1. H2Ti (P42/mnm): PET-OMAD-S (machine-learned potential) (remark: doubtful: it relaxed to a cell whose proportions differ from the given one's by over 8%) E − E_fluorite 239.9 meV/atom